At the HSE06 on r2SCAN geometries level, a Ga atom (bonded to 4 O at 1.82 to 1.90 Å) in amorphous InGaZnO4 generated with a cooling rate of 3 K/ps (pristine structure from quench run 5) (remark: such values missed their lab check; a learned potential made the glass) shows a quadrupole coupling C_Q of ⁷¹Ga of 19.4 MHz. At the HSE06 on r2SCAN geometries level, a Ga atom (bonded to 4 O; 3.64 Å from the defect) at an O vacancy (charge 0; the missing O was bonded to 3 Ga; nearest metals Ga at 1.5 Å, Ga at 1.8 Å, Ga at 2.1 Å, Ga at 3.2 Å and Ga at 3.5 Å) in amorphous InGaO_x (In/Ga = 1/5) (remark: such values missed their lab check; a learned potential made the glass) shows a quadrupole coupling C_Q of ⁷¹Ga of -20.8 MHz. According to LAK on r2SCAN geometries, a Ga atom (bonded to 4 O at 1.81 to 1.92 Å) in a-InGaZnO (In:Ga:Zn = 4:2:3) (pristine structure from quench run 3) (remark: such values missed their lab check; a learned potential made the glass) has a quadrupole coupling C_Q of ⁷¹Ga of 16.4 MHz. At the LAK on r2SCAN geometries level, a Ga atom (bonded to 4 O at 1.82 to 1.91 Å) (the higher in coupling of 2 such) in amorphous In-Ga-Zn oxide (In:Ga:Zn = 2:2:1) (defect-free, quenched sample 6) (remark: such values missed their lab check; a learned potential made the glass) shows a quadrupole coupling C_Q of ⁷¹Ga of 24.9 MHz. At the r2SCAN with semicore states level, a Ga atom (bonded to 5 O at 1.86 to 1.99 Å) in Ga2O3 in the amorphous phase (pristine structure from quench run 1) (remark: such values missed their lab check; a learned potential made the glass; the sign means little, as η is near 1) shows a quadrupole coupling C_Q of ⁷¹Ga of 23.1 MHz.